Calculated properties

With optB88-vdW, we obtain for bromine at the sulfur position (Br_S) in trigonal AgTi3S6 (P-31c) (1 out of 24) a density of states within about 0.4 eV of the Fermi energy of 0.534 states/eV per atom.
With HSE12s, we obtain for iridium at the rhodium position (Ir_Rh) (9-fold site) in hexagonal SnRhZr (P-62c) (1 out of 12) a density of states within about 0.4 eV of the Fermi energy of 0.282 states/eV per atom.
Calculations on a neutral tantalum vacancy defect (Vac_Ta) in hexagonal AlTa2TiC2 (P63/mmc) (simulation box of 48 atoms) with hybrid DFT (HSE06) yield a density of states within about 0.4 eV of the Fermi energy of 0.236 states/eV per atom.
Calculations on bismuth at the titanium position (Bi_Ti) in cubic SnTi3 (Pm-3m) (1 out of 24) with DFT-PBEsol yield a density of states within about 0.4 eV of the Fermi energy of 1.330 states/eV per atom.
Calculations on nitrogen at the sulfur position (N_S) (site 1 of 2) in monoclinic PtLa4SeS2 (P2/m) (1 out of 8) with DFT-PBEsol yield a density of states within about 0.4 eV of the Fermi energy of 0.631 states/eV per atom.
With r2SCAN+rVV10, we obtain for a neutral C vacancy (next to 2 Ta and 4 Ti) in TaTi4C5 (I4/m) (30-atom cell) a density of states within about 0.4 eV of the Fermi energy of 0.209 states/eV per atom.
Calculations on a neutral sulfur vacancy defect (Vac_S) (site 2 of 2) in rhombohedral Y8C3NS4 (R-3m) (simulation box of 32 atoms) with r2SCAN+SOC yield a density of states within about 0.4 eV of the Fermi energy of 0.213 states/eV per atom.
Calculations on a neutral boron-on-nitrogen antisite defect (B_N) in orthorhombic Ti2BN (Cmcm) (simulation box of 32 atoms) with r2SCAN+rVV10 yield a density of states within about 0.4 eV of the Fermi energy of 0.328 states/eV per atom.
With DFT-PBEsol, we obtain for zinc at the cobalt position (Zn_Co) (site 3 of 7) in trigonal Ni2Co7Fe (P3m1) (3.57% Zn doping) a density of states within about 0.4 eV of the Fermi energy of 1.029 states/eV per atom, a spin polarization near the Fermi level of -47.22 %, a net spin magnetic moment per cell of 57.28 Bohr magnetons and a maximum spin magnetic moment on a single atom of 2.284 Bohr magnetons.
With HSE12s, we obtain for a neutral niobium vacancy defect (Vac_Nb) (site 1 of 5) in tetragonal SnZnNb14 (P4/mmm) (simulation box of 32 atoms) a density of states within about 0.4 eV of the Fermi energy of 0.863 states/eV per atom.
With DFT (r2SCAN), we obtain for tin at the indium position (Sn_In) in cubic InNi4Pd (F-43m) (1 out of 4) a density of states within about 0.4 eV of the Fermi energy of 1.040 states/eV per atom.
With r2SCAN+SOC, we obtain for a neutral silver vacancy defect (Vac_Ag) (next to 6 Ag and 6 Cu) in trigonal AlCu2Ag2 (P3m1) (simulation box of 40 atoms) a density of states within about 0.4 eV of the Fermi energy of 0.272 states/eV per atom.
With SCAN+rVV10, we obtain for TaIrSi (Pnma) a density of states within about 0.4 eV of the Fermi energy of 0.270 states/eV per atom.
Calculations on palladium at the platinum position (Pd_Pt) (11-fold site) in tetragonal AlPt5Hf (P4/mmm) (1 out of 20) with DFT (LDA) yield a density of states within about 0.4 eV of the Fermi energy of 0.366 states/eV per atom.
Calculations on a neutral copper-on-platinum antisite defect (Cu_Pt) in orthorhombic Cu5NiPt2 (Pmmm) (simulation box of 32 atoms) with DFT-PBEsol yield a density of states within about 0.4 eV of the Fermi energy of 0.849 states/eV per atom.
Calculations on Cd substituting for Ag in Zr2AuAg (I4/mmm) (1 in 8) with hybrid DFT (HSE06) yield a density of states within about 0.4 eV of the Fermi energy of 0.837 states/eV per atom.